Calculated properties

Formula  Symmetry  Functional  Remark  Formation enthalpy [eV per atom]
orthorhombic Zr3SeS  No. 63  r2SCAN  -  -1.31
cubic strontium lead fluoride SrPbF6  No. 225  SevenNet-0 (machine-learned potential)  -  -2.66
YZnSbO  P4/nmm  PBEsol  -  -1.73
monoclinic hafnium tin selenide HfSn5Se12  No. 5  LDA  doubtful: it includes the strain energy of another functional's geometry  -0.33
trigonal yttrium scandium gold germanide YScAu2Ge2  No. 156  r2SCAN  -  -0.87
tetragonal nickel palladium germanide Ni2PdGe  No. 123  N12  -  -0.40
orthorhombic zirconium titanium niobium nitride ZrTiNb2N4  No. 25  HSE06  doubtful: it includes the strain energy of another functional's geometry  -1.48
SrCdSi  P63/mmc  PET-MAD-S 1.6 (machine-learned potential)  -  -0.44
thortveitite-type Sc2Ge2O7  C2/m  LDA  doubtful: it includes the strain energy of another functional's geometry  -2.83
rhombohedral Lu2SbTe  No. 160  HSE06  -  -1.25
tetragonal Nb-Ru compound Nb5Ru3  No. 123  r2SCAN  -  -0.21
tetragonal Ca-Pd-Zn compound CaPdZn6  No. 123  r2SCAN  -  -0.23
Cs2NaTaTe2Se2  C2  r2SCAN  -  -1.13
monoclinic Ba6S5Te  No. 12  LDA  doubtful: it includes the strain energy of another functional's geometry  -2.11
monoclinic Hg3Ga3SbAs2Te3  No. 8  r2SCAN+SOC  doubtful: it includes the strain energy of another functional's geometry  -0.24
orthorhombic Cu2HgSnSe2Te2  No. 42  LDA  -  -0.16